With PBEsol, we obtain for monoclinic tantalum molybdenum chromium carbide TaMoCr₂C₂ [Pm, no. 6] a formation energy of -0.25 eV atom⁻¹.